Calculated properties

single Al atom on unsupported 1H-phase MoSe2 monolayer with one Mo atom removed; r²SCAN+rVV10 (remark: not checked against measurements; the atom falls into the opening, which then holds it; leaving the opening costs more); barrier to pass through the sheet from where it lands 0.00 eV
thermal ALD of Rh on Rh(111) using sequential pulses of Rh(hfac)(CO)2, O2 and CH3OH, doses: 10 Pa for 2 s then 100 Pa for 10 s then 100 Pa for 10 s, with 5 s purges, hfac: hexafluoroacetylacetonate; a mean-field microkinetic model on rev-vdW-DF2 (worse than guessing on published processes) (remark: this model missed its lab check; the model has no sink for the precursor's carbon, so any that stays limits growth; no growth of Rh, with solid C favoured; that may be false, as this functional puts deposition too far uphill); net Rh growth per cycle (100 °C) 0.14 atoms/nm²
clean Si(001)-(2×1) with one subsurface Sb atom just below the reaction site, reaction SiH2Cl2(g) → SiHCl2* + H* (dissociative adsorption) at the two atoms of one dimer (bare Si and bare Si), A = 2.36 nm² per surface cell; r²SCAN+rVV10; Si-Si distance at the transition state (a bond that the reaction forms) 2.74 Å; H-Si distance at the transition state (a bond that the reaction forms) 1.64 Å; Si-H distance at the transition state (a bond that the reaction breaks) 1.66 Å; lower bound on the transition state's imaginary frequency 84 cm-1
low-cristobalite SiO2 (101) facet terminated by single silanols at 4.9/nm², Cl atom (in Cl4H2NSi2; bonded to Si; Cl-Si 2.03 Å; one of 3 alike) of the adsorbed product of the step O-Si(SiCl3)Cl2* + NH3 → O-Si(SiCl3)Cl(NH2)* + HCl (earlier: Si2Cl6 binds at O-H and loses Cl as HCl; SiCl3 = trichlorosilyl), at a coverage of 0.61/nm²; r²SCAN on r²SCAN+rVV10 geometries (remark: the product may have lower forms); Bader charge of Cl (ground state) -0.73 e; Bader charge of Cl (with the core hole, counting its charge) 0.03 e; adsorbate's gain of Bader electrons with the core hole (which overstates the charge transfer) 0.07; range of the initial-state Cl 2p3/2 shifts over the like atoms (highest less lowest) 0.09 eV
borosilicate glass with an atomic ratio B:Si = 4:15 (modeled as Si30B8O72), reaction B-O + HF → B-F + H-O of one molecule with one B-O bond, one typical site, bond length 1.36 Å, attacked B bound to 3 O, leaving O bound to 1 B and 1 Si with a bond angle of 145°, in the transition state; r²SCAN+rVV10 (remark: the glass is a bond-switching model; the attacked bond doesn't fully break); imaginary wavenumber with the rest of the glass held still 869 cm-1; distance from the attacked B to the leaving O 1.52 Å; distance from the attacked B to the molecule's F 1.70 Å; distance from the molecule's F to the transferred H 1.17 Å; distance from the leaving O to the transferred H 1.20 Å
Fe (bcc) Sigma 11 CSL grain boundary (symmetric tilt, plane (113), rotation axis [1-10]); DFT (r2SCAN) (remark: r2SCAN probably overstates its magnetism); shortest Fe-Fe distance 2.27 Å
free-standing (100) slab of polar orthorhombic (Pca21) ZrO2 with 6 cation layers, c as the polar axis, biaxial strain of -1.5%, no adsorbates; HSE06 on r²SCAN+rVV10 geometries (remark: not checked against measurements; the k-mesh can miss a band edge); ionisation energy (mean of both faces) 8.45 eV; electron affinity (mean of both faces) 3.22 eV; calculated band gap (counting any surface states) 5.23 eV
Mo(CH2CHCH2)2_ads on molybdenum (110); RPBE//rev-vdW-DF2 (remark: the same calculation in rev-vdW-DF2 missed its lab check); formation energy (against Mo(s), CH4(g) and H2(g)) 5.86 eV
ferroelectric Pca2_1 ZrO2(001) film sandwiched between V-terminated VN(111) electrodes under short-circuit conditions, 8 cation layers thick, VN (NaCl structure) strained to the film's in-plane lattice, single-domain state, abrupt interfaces, polarization zero at cubic fluorite; r²SCAN+rVV10 (remark: not checked against measurements; the electrode is strained by up to 5.0%); out-of-plane polarization in the film's middle as a share of the bulk's 107 %
a Si dangling bond (backed by three O) near the interface of SiO2 on Si(001) (model 3), 3.6 Å into the amorphous SiO2 from interface 2, total charge 0, reaction: Si-H + H′2 → Si-H′ + HH′; r²SCAN + harmonic transition-state theory (remark: one path at one site in one model; only H's modes are counted; no tunnelling; the same calculation in HSE06 missed its lab check); kinetic isotope effect on the forward rate, hydrogen over deuterium (at 125 °C) 2.0; kinetic isotope effect on the forward rate, hydrogen over deuterium (at 400 °C) 2.0; kinetic isotope effect on the reverse rate, hydrogen over deuterium (at 125 °C) 1.7; kinetic isotope effect on the reverse rate, hydrogen over deuterium (at 400 °C) 1.9
gaseous NClBr2, name: dibromochloroamine; ωB97X-D3(BJ); N-Cl distance 1.730 Å; N-Br distance (center to ligand) 1.891 Å; Br-N-Br angle 109 degrees; Br-N-Cl angle 109 degrees
initially unpassivated palladium (110) surface with chlorine adsorbed to an areal density of 7.0 atoms/nm², reaction 1/2 Cl2(g) → Cl(surface), surface area of 0.86 nm² per cell; RPBE//r²SCAN+rVV10 (remark: r2SCAN+rVV10 missed its lab check; its electronic state is in doubt; r2SCAN+rVV10's magnetism here may be an artefact); mean reaction energy (from zero up to this coverage) -1.21 eV; mean reaction energy (from 4.7 per nm² up to this coverage) -0.75 eV
perovskite BaZrO3, (001) film at 0% biaxial strain, space group I4/mcm, pseudocubic axes a ≤ b, single domain at 0 K and fixed strain; r²SCAN+rVV10 with PBEsol's Born charges and ε∞ (remark: not checked against measurements; its symmetry isn't settled); mean static permittivity 48.9; static permittivity normal to the film 48.3; static permittivity along a 49.2; static permittivity along b 49.2; static permittivity along c 48.3
β-Si3N4(0001) (6.0 NH2/nm², 6.0 NH/nm²), Si atom (in ClHSi; bonded to H and Cl, and to N of the surface) of the adsorbed product of the step N-SiH2Cl* + H → N-SiHCl* + H2 (earlier: SiH2Cl2 binds at N-H and loses Cl as HCl), at a coverage of 0.67/nm²; HSE06 ΔSCF on r²SCAN+rVV10 geometries (remark: not checked against measurements; the product may have lower forms; less sure, as electrons probably drifted into a level that the hole pulls down); core-level Si 2p3/2 binding-energy shift (relative to Si bonded to 2 H and 2 Cl in gaseous SiH2Cl2) -3.19 eV
distorted cubic TaN(100) without adsorbates, surface Ta atom (bonded to 5 N, and to F and Mo of the adsorbate; 0.2 Å below the adsorbate-free surface's top heavy atom) beside reacted MoF6 (split into F5Mo (on N and Ta) and F (on Ta)), at a coverage of 0.65/nm²; RPBE ΔSCF on r²SCAN+rVV10 geometries (remark: its lab check passed, but had no case like this; the thin slab distorts; the surface is metastable, as it has a lower form; the slab is probably too thin, so it may be 0.4 eV off; other products may be lower); core-level Ta 4f7/2 binding-energy shift (relative to the substrate's own line) 0.28 eV
HI* on Al/Ni-terminated NiAl(110); detailed balance with unit sticking on rev-vdW-DF2 (remark: this method missed its lab check on binding energies; some starts fell apart, so it may be short-lived); log10 of the desorption rate constant in s⁻¹ (200 °C) 10.2; log10 of the desorption rate constant in s⁻¹ (300 °C) 10.8; log10 of the desorption rate constant in s⁻¹ (400 °C) 11.2
Si0.5Ge0.5(100) with coadsorbed OH (on every dimer Si) and H (on every dimer Ge) in an alternating-side pattern along the row, etch step (*Ge)2(*GeH)Si(OH) + HCl(g) → (*Ge)2(*GeH)SiCl + H2O(g) (HCl replacing OH), reacting Si: initial d(Si-O) = 1.66 Å, d(Si-Ge) = 2.39, 2.39, 2.46 Å, 1.66 Å bond broken, 1.22 nm² supercell; r²SCAN+rVV10 (remark: its k-points omit Γ, so the gap may be too wide; one random arrangement of the alloy); highest occupied level of the slab (before the step, relative to vacuum) -4.73 eV; lowest unoccupied level of the slab (before the step, relative to vacuum) -3.24 eV; highest occupied level of the slab (after the step, with any gaseous product gone, relative to vacuum) -4.90 eV
wurtzite-type ZnO with magnesium substituted on 50% of the cation sites, (0001) film, equibiaxial strain -3%, one SQS realization, cell contents Zn24Mg24O48; r²SCAN+rVV10; volume per cation site 22.74 Å³; c/a ratio 1.680; mean internal parameter u 0.3701; mean in-plane stress (positive if tensile) -6.9 GPa
vitreous TiO2, reaction Ti-O + H2 → Ti-H + H-O of one molecule with one Ti-O bond, one representative bond, d(Ti–O) = 1.92 Å, forming ∠Ti–O–Ti = 97° and 155°, attacked Ti bound to 6 O, leaving O to 3 Ti; r²SCAN+rVV10 (remark: this method missed its lab check on reaction energies; a learned potential made the glass; the search is unsure in glasses with a metal; reducing the cations instead may be far more favourable; the attacked bond doesn't fully break); free energy of reaction (each gas at 1 bar, 25 °C) 1.84 eV; free energy of reaction (each gas at 1 bar, 400 °C) 2.35 eV; free energy of reaction (each gas at 1 bar, 900 °C) 3.03 eV
aniline adsorbed on a free monolayer of MoS2, with one top S in 16 missing, coverage 0.72 per nm², intact; HSE06-D3//r²SCAN+rVV10 (remark: not checked against measurements); adsorption energy (negative if bound) -0.84 eV
Al-substituted m-phase HfO2 (P21/c) with an Al cation fraction of 6.25% and a compensating O-vacancy fraction of 1.56%, lattice-matched to the polar phase's (111) plane under -2% biaxial strain, own minimum-energy orientation, cation disorder from a single Hf30Al2O63 SQS; DFT-LDA (remark: not checked against measurements; the polar phase is strongly distorted; the monoclinic phase is strongly distorted); energy relative to the polar Pca21 film 12.6 meV per formula unit
copper (No. 225), unsupported 1.86-nm-thick nanosheet with (111) faces, made, 9 atomic layers thick, top surface covered by an ordered fluorine overlayer at 9 atoms nm⁻², T = 300 K, current ∥ [10-1]; PBEsol on rescaled r²SCAN geometries (remark: not checked against measurements); ballistic conductance per width 21.0 G₀/nm; ballistic conductance per cross-sectional area 0.881 ×10¹⁵ S/m²; ratio to the bulk's ballistic conductance per area 0.744; ratio to the bulk's conductivity (at the same constant relaxation time) 0.579; ratio to the clean film's ballistic conductance (along the same crystal direction) 0.737
antipolar orthorhombic (Pbca) Hf0.5Zr0.5O2 with Ce on 6.25% of the cation sites, clamped to the polar phase's (001) plane at +1% biaxial strain, in its own lowest orientation, one quasi-random Hf15Zr15Ce2O64 cell; r²SCAN+rVV10 (remark: not checked against measurements); shortest edge of the pseudocubic cell 5.004 Å; middle edge of the pseudocubic cell 5.117 Å; longest edge of the pseudocubic cell 5.323 Å
polar dissociation of an isolated SeOBr molecule to SeO⁺ and Br⁻ by electron impact; ωB97M-V//ωB97X-D3(BJ) (remark: not checked against measurements); thermochemical threshold energy at 0 K 8.46 eV
Si–N bond cleavage by aqueous HF2⁻ in the silicon nitride cluster model Si(NHSiH3)2(OH)-NHSiH3, 3 additional explicit water molecules, 1 M etchant, associative mechanism; ωB97M-V/SMD//B3LYP-D4 (remark: this method missed its lab check); Gibbs energy of the product complex relative to the separated reactants (25 °C) -38.9 kJ/mol
an isolated pair of neutral Ca and Re atoms, lowest electronic state found, spin-unrestricted; scalar-relativistic r²SCAN; expectation value of S² (1.3 Å apart) 0.75; expectation value of S² (1.4 Å apart) 0.75; expectation value of S² (1.5 Å apart) 0.76; expectation value of S² (1.6 Å apart) 0.76; expectation value of S² (1.8 Å apart) 3.83; expectation value of S² (2 Å apart) 3.90
gaseous IrF(CO)3, name: tricarbonylfluoroiridium; ωB97M-V//ωB97X-D3(BJ); Ir 5d share of the orbital emptied by vertical ionization 79 %; Ir 6s share of the orbital emptied by vertical ionization 18 %; root-mean-square radius of the orbital emptied by vertical ionization 1.2 Å
gas-phase dissociative ionization e⁻ + FeCpEt(CO) → FeCp(CO)⁺ + C2H5 + 2 e⁻; r²SCAN-D4//ωB97X-D3(BJ) (remark: not checked against measurements; a ground state's spin is unsure); thermochemical threshold energy at 0 K 9.35 eV
gas-phase reaction Cu(NMe2) → CuH + MeN=CH2; transition-state theory on CCSD(T)//PBE0-D3(BJ) (remark: not checked against measurements); log10 of the high-pressure rate constant in s⁻¹ (200 °C) -1.5; log10 of the high-pressure rate constant in s⁻¹ (300 °C) 1.1; log10 of the high-pressure rate constant in s⁻¹ (400 °C) 3.0
Pd16S7 (I-43m), r2SCAN structure; r²SCAN+SOC + Boltzmann transport with a constant mean free path (remark: not checked against measurements); transverse orbital magnetoresistance Δρ/ρ (averaged over three axes, with field times mean free path at 100 T nm) 2.7 %; transverse orbital magnetoresistance Δρ/ρ (averaged over three axes, with field times mean free path at 1000 T nm) 63 %; longitudinal orbital magnetoresistance Δρ/ρ (averaged over three axes, with field times mean free path at 100 T nm) 1.8 %; longitudinal orbital magnetoresistance Δρ/ρ (averaged over three axes, with field times mean free path at 1000 T nm) 29 %
rutile-type TiO2 with 5 Zr substituted for Ti per 8 formula units, one quasi-random cell, stress-free, space group Imm2; r²SCAN+rVV10 (remark: not checked against measurements); share of O in the valence band edge 0.99; share of Ti in the conduction band edge 0.85; share of O in the conduction band edge 0.09; share of Zr in the conduction band edge 0.06
the gas-phase dissociative electron attachment e⁻ + WSF3 → WSF2 + F⁻; r²SCAN-D4//ωB97X-D3(BJ) (remark: not checked against measurements); thermochemical threshold energy at 0 K 1.86 eV